Calculated properties

1. Ti3SnO8 (space group P-421m), (110) surface: r2SCAN surface energy 0.72 J/m2